DFT results

With WC, we obtain for AgSi2As3 (space group Cc, No. 9) (remark: doubtful: it includes the strain energy of another functional's geometry) an enthalpy of formation of 0.05 eV/atom.
With DFT (PBEsol), we obtain for orthorhombic AgCNS (space group Pnnm) a me* of 0.64 m_e.
With vdW-DF-cx, we obtain for LaRu2Ga (space group Cmcm) (remark: doubtful: it includes the strain energy of another functional's geometry) an enthalpy of formation of -0.24 eV/atom.
With PET-OMat-S (machine-learned potential), we obtain for RuIr3 (space group Pm-3m) a modulus of rigidity (Hill average) of 217.9 GPa, a Hill-averaged Young's modulus of 534.5 GPa, an elastic constant C11 of 546.7 GPa, an elastic constant C12 of 214.9 GPa, an elastic constant C44 of 261.5 GPa and a polycrystalline Poisson's ratio ν (Hill average) of 0.226.
Calculations on SiGeC2 (space group P3m1, No. 156) with DFT (PBEsol) yield a volume per atom of 11.1 Å³/atom.
Calculations on Nb5Mn4Ru (space group P4/mmm) with DFT (r2SCAN) yield an optical reflectivity at a wavelength of 589 nm of 61.91 %, a refractive index at 193 nm of 0.852 and an extinction coefficient at 193 nm of 3.021.
With r2SCAN+D3(BJ)-ATM+SOC, we obtain for TiSn3SSe7 (space group P3m1, No. 156) an enthalpy of formation of -0.65 eV/atom.
Calculations on In3Al2N5 (space group R-3m) with hybrid DFT (HSE06) yield a calculated smallest valence-to-conduction band gap at the same k-point of 2.586 eV. In the lab, Al0.40In0.60N (alloy, P63mc) shows an optical gap of 2.3 eV (film, 298 K, apparent gap, high residual carrier concentration, optical transmittance).
Calculations on Ca2LaIn9 (space group I4/mmm, No. 139) (ordered I4/mmm structure with 56% unlike-atom pairs) with DFT (r2SCAN) yield an enthalpy of formation of -0.46 eV/atom.
With DFT (r2SCAN), we obtain for Ga5P3As2 (space group C2, No. 5) (biaxially strained by -1% in the (010) plane) a calculated smallest valence-to-conduction band gap at the same k-point of 1.825 eV. In experiments on GaP0.6As0.4 (alloy, F-43m), the smallest direct gap is 2.16 eV (polycrystal, 1e+17 carriers per cm³, 300 K, electroreflectance).
With vdW-DF-cx, we obtain for Ba2Ag4InPb3 (space group P-4m2) a volume per atom of 27.2 Å³/atom.
Calculations on β-CuCNS (space group R3m, No. 160) (-0.8% [11-20] uniaxial strain) with hybrid DFT (HSE06) yield a me* of 0.51 m_e.
With MACE-MPA-0 (machine-learned potential), we obtain for Y5Te7 (space group C2/m, No. 12) a volume per atom of 32.5 Å³/atom.
Calculations on Ru4Si3Ge (space group R3, No. 146) (+1.2% [1-100] uniaxial strain) with DFT (r2SCAN) yield a volume per atom of 13.4 Å³/atom.
With M05, we obtain for InAl4PSb4 (space group I-4, No. 82) (under 0.5 GPa) a calculated smallest valence-to-conduction band gap at the same k-point of 2.667 eV.
With DFT-LDA, we obtain for ScTiRu (space group Pmmm, No. 47) a near-Fermi-level density of states (DOS, window half-width ≈ 0.4 eV) of 0.958 states/eV per atom.
Calculations on Pb7Se3Te4 (space group R-3m, No. 166) (-0.8% [0001] uniaxial strain) with GFN1-xTB (tight binding) yield a volume per atom of 28.2 Å³/atom.
Calculations on TiVO3 (space group Pm-3m, No. 221) with hybrid DFT (HSE06) (remark: not the ground state) yield a magnetic moment per atom of 0.60 μB/atom.
With LAK, we obtain for Ti5Ge2Si3 (space group P2/m, No. 10) a calculated electronic band gap of 0.00 eV.
Calculations on Al6Se5S (space group P3m1, No. 156) (biaxially strained by -1.5% in the (0001) plane) with HSE06+BSE yield a binding energy of the lowest zero-momentum exciton of 0.393 eV, a spectral position of the lowest-energy bright exciton of 2.811 eV and a RI at 589 nm (incl. excitons) of 2.859.
With OFR2, we obtain for AgCu2MnSe4 (space group Ama2, No. 40) a near-Fermi-level density of states (DOS, window half-width ≈ 0.4 eV) of 0.707 states/eV per atom, a spin polarisation in the vicinity of the Fermi level of 25.11 % and a largest local spin magnetic moment μ_spin of 3.513 Bohr magnetons.
With DFT (r2SCAN), we obtain for Li2HAsS4 (space group P1, No. 1) an enthalpy of formation of -0.66 eV/atom.
Calculations on Li2HgSiS2Se2 (space group Fmm2, No. 42) with DFT-LDA yield a volume per atom of 21.2 Å³/atom.
With DFT-LDA, we obtain for AgF2H (space group R-3m, No. 166) (biaxially strained by +1% in the (0001) plane) a me* of 0.54 m_e.